Simulation summary

compound, system, method, remark, Si 2p XPS chemical shift from the mean binding energy inside the defect-free silicon [eV]
SiO2 on Si(001), Si atom (bonded to 3 O at 1.60 to 1.61 Å and 1 Cl at 2.02 Å; bonded to the added Cl; 3.8 Å into the amorphous SiO2 from the interface) at an O dangling bond (backed by one Si) with Cl in place of the O (charge 0; 4.0 Å into the amorphous SiO2 from the interface) in a stack, r²SCAN ΔSCF on HSE06 geometries, atoms' shifts narrowly missed their lab check; one small model of the interface; the frozen core made Si's shifts 12% too large in test molecules; includes this model's interface dipole, 4.15